Simulation summary

Task: estimate the ωB97M-V//ωB97X-D3(BJ) result for gaseous GaMe3(PH3) (name: trimethyl(phosphine)gallium) (remark: the ion is at best metastable).
Answer: H 1s share of the extra electron's orbital in the relaxed anion 35 %, P 3p share of the extra electron's orbital in the relaxed anion 23 %, Ga 4p share of the extra electron's orbital in the relaxed anion 12 %, C 2p share of the extra electron's orbital in the relaxed anion 6 %, Ga 4s share of the extra electron's orbital in the relaxed anion 4 % and share of the extra electron's orbital in the relaxed anion that lies outside the free atoms' occupied shells 14 %

Task: estimate the ωB97M-V//ωB97X-D3(BJ) result for gaseous AlMe3(PH3) (name: trimethyl(phosphine)aluminium) (remark: the ion is at best metastable).
Answer: H 1s share of the extra electron's orbital in the relaxed anion 39 %, P 3p share of the extra electron's orbital in the relaxed anion 26 %, Al 3p share of the extra electron's orbital in the relaxed anion 10 %, C 2p share of the extra electron's orbital in the relaxed anion 4 %, share of the extra electron's orbital in the relaxed anion that lies outside the free atoms' occupied shells 14 % and root-mean-square radius of the extra electron's orbital in the relaxed anion 2.4 Å